## TiNbMoZn (space group #99)
N12 results
elastic Debye temperature θ_D: 304.4 K

## Li2MgCdAs2 (space group #115)
GGA-PBEsol results
elastic Debye temperature θ_D: 349.7 K

## KAgTe (space group #194)
GGA-PBEsol results
elastic Debye temperature θ_D: 189.6 K

## GaAl2N2P (space group P21)
PET-OMAD-S (machine-learned potential) results
elastic Debye temperature θ_D: 650.6 K

## Ge3TiO8 (space group #47)
r²SCAN results
elastic Debye temperature θ_D: 760.8 K

## Rh2MgIn (space group #123)
GGA-PBEsol results
elastic Debye temperature θ_D: 388.7 K

## Be2Cd3Te5 (space group #119)
GGA-PBEsol results
elastic Debye temperature θ_D: 202.6 K

## Cr5W (space group #12)
GGA-PBEsol results
elastic Debye temperature θ_D: 514.6 K

## HgCdSSe (space group Pmm2)
r²SCAN results
elastic Debye temperature θ_D: 169.0 K

## AuMg3Zn2 (space group #38)
GGA-PBEsol results
elastic Debye temperature θ_D: 298.8 K

## Y2CoNiSe6 (space group #148)
GGA-PBEsol results
elastic Debye temperature θ_D: 268.1 K

## BeCd3Se2Te2 (space group #35)
r²SCAN results
elastic Debye temperature θ_D: 203.2 K

## AuAgCu2 (space group #139)
GGA-PBEsol results
elastic Debye temperature θ_D: 240.8 K

## Ca2CdNi2 (space group Immm)
GGA-PBEsol results
elastic Debye temperature θ_D: 290.2 K

## Li2MgZnAs2 (space group #115)
BLYP results
elastic Debye temperature θ_D: 402.6 K

## FrK2I2Br (space group #8)
GGA-PBEsol results
elastic Debye temperature θ_D: 113.1 K

## NbMo2C2N (space group #38)
HISS results
elastic Debye temperature θ_D: 849.9 K

## strontium aluminum niobate (Sr2AlNbO6) (space group #87)
GGA-PBEsol results
remark: doubtful
elastic Debye temperature θ_D: 618.6 K
hole effective mass m_h* harmonically averaged over directions: 1.216 m0

## Pb6CdS7 (space group #139)
GGA-PBEsol results
elastic Debye temperature θ_D: 218.4 K

## CsNaMg2P2 (space group P4mm)
GGA-PBEsol results
elastic Debye temperature θ_D: 241.7 K

## PbSn3Se2S2 (space group Cmmm)
GGA-PBEsol results
elastic Debye temperature θ_D: 252.0 K

## GaGeSb (space group #164)
LDA results
elastic Debye temperature θ_D: 276.8 K

## CsScTe2 (space group #160)
GGA-PBEsol results
elastic Debye temperature θ_D: 189.6 K

## MgHgS2 (space group #26)
PET-OMat-S+D3(BJ) (machine-learned potential) results
elastic Debye temperature θ_D: 203.7 K

## LaTlS2 (space group R3m)
GGA-PBEsol results
elastic Debye temperature θ_D: 186.6 K

## SrAg2Se2 (space group #164)
GGA-PBEsol results
elastic Debye temperature θ_D: 190.2 K

## Na2InGaS4 (space group #82)
GGA-PBEsol results
elastic Debye temperature θ_D: 214.2 K

## Sc2TaRu3Si3 (space group #38)
GGA-PBEsol results
elastic Debye temperature θ_D: 484.9 K

## α-CdSO4 (space group Pmn21), at 8 GPa
GGA-PBEsol results
elastic Debye temperature θ_D: 386.9 K

## HfZr2Pt3Ga3 (space group #38)
GGA-PBEsol results
elastic Debye temperature θ_D: 318.6 K

## WPdCu (space group #63)
GGA-PBEsol results
elastic Debye temperature θ_D: 329.9 K

## LaYO2H2 (space group #115), 1/1 SL
HSE results
elastic Debye temperature θ_D: 498.0 K